DFT results

Within r2SCAN+rVV10, the CdCa<sub>3</sub>O<sub>4</sub>(021) surface in No. 59 is found to have a surface energy of 0.96 J/m2.

the Sc<sub>3</sub>LaTe<sub>6</sub>(30-1) surface in No. 11 was studied in r2SCAN+rVV10, where its surface energy equals 0.51 J/m2.

Within DFT-r2SCAN, the HfCa<sub>2</sub>O<sub>4</sub>(001) surface in No. 138 is found to have a surface energy of 1.11 J/m2.

Within DFT-r2SCAN, the Ba<sub>5</sub>SiI<sub>4</sub>(231) surface in No. 87 is found to have a surface energy of 0.33 J/m2.

Within DFT-r2SCAN, the Y<sub>3</sub>CTe(041) surface in No. 63 is found to have a surface energy of 0.86 J/m2.

Within DFT-r2SCAN, the ordered AgIn<sub>0.5</sub>Ga<sub>0.5</sub>Te<sub>2</sub>(110) surface in No. 82 is found to have a surface energy of 0.28 J/m2.

the tetragonal strontium nickel molybdate(112) surface was studied in r2SCAN+U, where its surface energy equals 1.19 J/m2.

Within DFT-r2SCAN, the Al<sub>6</sub>Co(112) surface in No. 63 (non-spin-polarized) is found to have a surface energy of 1.02 J/m2.

Within DFT-r2SCAN, the GaCo(011) surface in No. 4 is found to have a surface energy of 1.61 J/m2.

Within DFT-r2SCAN, the MgLu<sub>2</sub>S<sub>4</sub> thiospinel(100) surface (remark: may be polar) is found to have a surface energy of 0.87 J/m2.

the MoGaO<sub>3</sub>(20-1) surface in No. 15 was studied in r2SCAN+U, where its surface energy equals 1.37 J/m2.

Within r2SCAN+rVV10, the Al<sub>2</sub>CTe(103) surface in No. 122 is found to have a surface energy of 1.29 J/m2.

the Al<sub>2</sub>GeTe(101) surface in No. 122 was studied in r2SCAN+rVV10 (remark: may be polar), where its surface energy equals 0.90 J/m2.

the FeSc<sub>6</sub>As<sub>2</sub>(11-20) surface in No. 189 was studied in r2SCAN+rVV10, where its surface energy equals 1.27 J/m2.

Within DFT-r2SCAN, the ordered AgIn<sub>0.5</sub>Ga<sub>0.5</sub>S<sub>2</sub>(001) surface in No. 121 (remark: may be polar) is found to have a surface energy of 1.15 J/m2.

Within r2SCAN+rVV10, the Pb<sub>2</sub>IClF<sub>2</sub>(113) surface in No. 99 is found to have a surface energy of 0.37 J/m2.

Within DFT-r2SCAN, the triple perovskite barium cobalt niobate(0001) surface is found to have a surface energy of 0.99 J/m2.

the Fe<sub>5</sub>B<sub>2</sub>(100) surface in No. 15 was studied in r2SCAN+rVV10, where its surface energy equals 2.92 J/m2.

Within DFT-r2SCAN, the (0001) surface of Rb2Sc2In2O7 in P-31m is found to have a surface energy of 0.81 J/m2.

Within DFT-r2SCAN, the Al<sub>3</sub>Sc<sub>2</sub>(311) surface in No. 43 is found to have a surface energy of 1.51 J/m2.

the ordered Mg<sub>0.25</sub>Zn<sub>0.75</sub>O(31-3) surface in No. 8 was studied in r2SCAN+rVV10, where its surface energy equals 1.43 J/m2.

the CrFeY<sub>2</sub>O<sub>6</sub>(001) surface in No. 14 was studied in DFT-r2SCAN, where its surface energy equals 1.52 J/m2.

the barite-type rubidium perchlorate(101) surface was studied in r2SCAN+rVV10, where its surface energy equals 0.27 J/m2.

the CuZr<sub>4</sub>P(211) surface in No. 124 was studied in DFT-r2SCAN, where its surface energy equals 1.75 J/m2.